| Formula | Symmetry | Case | Theory | Remark | Calculated band gap [eV] | lab value |
|---|---|---|---|---|---|---|
| Al₂As₃Cr₆GaMg | P-6m2, #187 | +0.5% biaxial strain in the (0001) plane | TPSS | - | 0.00 | - |
| geikielite (magnesium metatitanate) | - | - | r2SCANh | - | 4.92 | band gap = 3.7 eV (geikielite) |
| rhombohedral lanthanum oxide fluoride | - | - | HSE06@PBE | - | 6.64 | - |
| N₂OSiTi | Cc, #9 | at 4 GPa | MS2 | - | 2.94 | - |
| CdMgO₃Zn | Imm2, #44 | +3% uniaxial strain along [100], other dimensions held | PBE0@PBE | - | 2.92 | - |
| S₅TaV | Amm2, #38 | - | DFT-PBEsol | - | 0.00 | - |
| zinc-blende aluminium nitride | - | -0.8% biaxial strain in the (110) plane | HSE06@PBE | - | 4.56 | unstrained AlN (zinc blende, F-43m): band gap = 5.34 eV (indirect) |
| CdMgS₂ | R-3m, #166 | -0.75% biaxial strain in the (0001) plane | DFT (LDA) | - | 1.17 | - |
| Al₄C₄Zr | P-3m1, #164 | +1.5% shear strain between [11-20] and [0001] | DFT-PBE | - | 0.00 | - |
| BaCaHf2O6 | Fm-3m | on the lattice of BaCaTi2O6 | HSE03 | - | 5.21 | - |
| HfIr₄Si₄Ti₂Zr | Pm, #6 | - | RPBE | - | 0.00 | - |
| wurtzite germanium carbide | - | - | GW (G₀W₀@PBEsol) | - | 3.11 | - |
| cuprite (dicopper oxide) | - | at 9 GPa | GW (G₀W₀@PBEsol) | - | 1.03 | Cu2O (Pn-3m) at ambient pressure: band gap = 2.17 eV (300 K, direct) |
| tin(IV) nitride (Sn₃N₄) | P31c, #159 | - | PBE+D3(BJ) | - | 0.50 | Sn3N4 (γ, spinel, Fd-3m): band gap = 1.55 eV |
| CrVSe4 | Imma | - | DFT-PBEsol | - | 0.00 | - |
| caesium peroxide (CsO) | Immm, #71 | - | DFT (LDA) | - | 1.62 | - |
| LiNaS₂ | P6₃/mmc, #194 | -3% biaxial strain in the (0001) plane | DFT-PBEsol | - | 0.61 | - |
| GeIr₂Pd₂Si | P-6m2, #187 | - | DFT-r2SCAN | - | 0.00 | - |
| C₂Hf₃N₂Zr | Pm, #6 | - | RPBE | - | 0.00 | - |
| Al₂Rh | P4/mmm, #123 | - | SCAN | - | 0.00 | - |
| Ge₅N₈Si | F-43m, #216 | - | GLLB-SC | - | 3.77 | - |
| InTe₄V | P-6m2, #187 | spins ferromagnetic | PBE+D3(BJ) | - | 0.00 | - |
| PbTe₂Zn | P-6m2, #187 | at 1 GPa | PBE+D3(BJ) | doubtful: the gap is so narrow that the bands may be crossed or inverted | 0.14 | - |
| Ge₂MoNbSi₂ | F222, #22 | -2.25% uniaxial strain along [100], other dimensions held | DFT-r2SCAN | - | 0.00 | - |